Simulation summary

LAK ΔSCF on r2SCAN geometries gives a Ga atom (neighbours O at 1.88, 1.95, 2.03 and 2.11 Å; H at 1.55 Å; nearest metal Ga at 3.03 Å; 1.55 Å from the defect) at interstitial H (charge -1; as H on metal; nearest metals Ga at 1.6 Å, Ga at 2.7 Å, Ga at 3.2 Å, Ga at 3.2 Å and Zn at 3.4 Å) in amorphous Ga-Zn oxide (Ga:Zn = 5:1) (remark: not checked against measurements; a learned potential made the glass; usually not the lowest form at this charge; includes a lasting rearrangement of the glass; without the cell's charged background, about 0.2 eV higher per unit of positive charge) a ΔEB(Ga 2p) with respect to the pristine-film Ga average of -0.61 eV.

optB88-vdW//rev-vdW-DF2 gives the reaction Ir(EtCp)(CO)2* → Ir(CO)2* + (EtCp)* on Ir(111) precovered with 5.6 CO per nm² (slab area 1.61 × 10⁻¹⁴ cm² per cell) (remark: the same calculation in rev-vdW-DF2 missed its lab check on clean surfaces' barriers; any barrier to entering the layer is left out) an energy of the activated complex relative to the reactant in the gas phase of -2.40 eV.